Simulation summary

* (100)-oriented monoclinic Tb2GaAlO6 surface [P21/c], against: GaN: band alignment (HSE06, as a correction to r2SCAN) (remark: 4f levels left out) barrier height for electron injection from GaN (HSE06) 2.52 eV, Ev(GaN) − Ev at the HSE06 level 1.14 eV, minimum band offset relative to GaN (HSE06) 1.14 eV
* (111)-oriented orthorhombic InBrCl2 surface [Fddd], against: GaN: band alignment (HSE06, as a correction to r2SCAN+rVV10) barrier height for electron injection from GaN (HSE06) -1.43 eV, Ev(GaN) − Ev at the HSE06 level 2.33 eV, minimum band offset relative to GaN (HSE06) -1.43 eV
* orthorhombic SrHfO3 (strontium hafnium oxide) [Pnma], (001) surface plane, against: GaN: band alignment (HSE06, as a correction to r2SCAN) (remark: from the mean of two faces 1.7 eV apart; about 1.9 eV less on a face of like energy) barrier height for electron injection from GaN (HSE06) 3.16 eV
* LaHfO3F [Cc], (010) surface, against: GaN: band alignment (HSE06, as a correction to r2SCAN) barrier height for electron injection from GaN (HSE06) 1.69 eV, Ev(GaN) − Ev at the HSE06 level 1.40 eV, minimum band offset relative to GaN (HSE06) 1.40 eV
* (100)-oriented magnesium aluminium oxide spinel surface: band alignment (HSE06, as a correction to r2SCAN) barrier height for electron injection from GaN (HSE06) 2.92 eV, Ev(GaN) − Ev at the HSE06 level 1.08 eV, HSE06 limiting barrier height from GaN at the most stable surface 1.08 eV
* monoclinic LaTaO4 (lanthanum orthotantalate) [P2/c], (010) surface plane, against: GaN: band alignment (HSE06, as a correction to r2SCAN) barrier height for electron injection from GaN (HSE06) 0.87 eV, Ev(GaN) − Ev at the HSE06 level 1.51 eV, HSE06 limiting barrier height from GaN at the most stable surface 0.87 eV